Task: estimate the DFT (PBE) result for CrTe (Fm-3m).
Answer: mean density of states in a window of roughly ±0.4 eV centred on E_F 0.467 states/eV per atom, near-E_F spin polarization 88.01 % and largest local spin magnetic moment μ_spin 3.728 μB
In experiments on CrTe (NiAs type, P63/mmc), the ordered moment is 2.45 μB (for Cr).

Q: What does LAK give for SnSb2S2Te2 (R-3m, no. 166) (remark: doubtful: the average over energy may be far from the value at the Fermi level itself, and can even change the other way)?
A: The mean density of states in a window of roughly ±0.4 eV centred on E_F is 0.312 states/eV per atom.

Q: What does MS2 give for Ga substituting for Al (next to 4 Ag and 8 Al) in AgAl3 (P4/mmm, no. 123) (under -1% of biaxial strain in the (001) plane, 1 in 24)?
A: The mean density of states in a window of roughly ±0.4 eV centred on E_F is 0.316 states/eV per atom.

Q: What does r2SCAN meta-GGA give for Cu substituting for Pt (next to 4 Ni, 4 Pd and 4 Pt) in PdCoPt3Ni3 (P-4m2, no. 115) (16.7% Cu)?
A: The mean density of states in a window of roughly ±0.4 eV centred on E_F is 0.907 states/eV per atom, the near-E_F spin polarization is -60.13 %, the total spin moment m_s of the cell is 11.31 μB and the largest local spin magnetic moment μ_spin is 2.200 μB.

Task: estimate the DFT (PBE) result for C substituting for N (next to 3 Hf and 3 Ti) in HfZr2TiN4 (R3m) (1 in 16).
Answer: mean density of states in a window of roughly ±0.4 eV centred on E_F 0.342 states/eV per atom

Task: estimate the DFT-LDA result for V4ON3 (Pm-3m, no. 221).
Answer: mean density of states in a window of roughly ±0.4 eV centred on E_F 0.843 states/eV per atom, isotropic shear modulus μ (Hill approximation) 131.3 GPa, Hill-averaged Young's modulus 350.2 GPa, enthalpy of mixing ΔH_mix from the Fm-3m end members VO and VN -9.828 meV per atom, ν_H 0.334 and polycrystalline longitudinal elastic wave velocity v_l 8.990 km/s

Q: What does DFT (PBEsol) give for neutral Nb on the Se site in Nb5Se4 (I4/m, no. 87) (27-atom cell)?
A: The mean density of states in a window of roughly ±0.4 eV centred on E_F is 0.555 states/eV per atom.

Task: estimate the DFT (PBE) result for TiAs (P6_3/mmc, no. 194).
Answer: mean density of states in a window of roughly ±0.4 eV centred on E_F 0.550 states/eV per atom

Q: What does optB88-vdW give for Ni substituting for Ru (next to 1 Pt and 11 Ru) in Ru5Pt (Pmmn, no. 59) (10% Ni)?
A: The mean density of states in a window of roughly ±0.4 eV centred on E_F is 1.056 states/eV per atom.

Q: What does PBE+D3(BJ) give for S (Pbam)?
A: The mean density of states in a window of roughly ±0.4 eV centred on E_F is 0.434 states/eV per atom.

Q: What does PBE+U give for Sb substituting for S in rock salt EuS (25% Sb)?
A: The mean density of states in a window of roughly ±0.4 eV centred on E_F is 0.594 states/eV per atom, the near-E_F spin polarization is 85.74 %, the total spin moment m_s of the cell is 27.15 μB and the largest local spin magnetic moment μ_spin is 6.841 μB.

Task: estimate the DFT (PBE) result for Au3CuSn4 (P-3m1, no. 164).
Answer: mean density of states in a window of roughly ±0.4 eV centred on E_F 0.348 states/eV per atom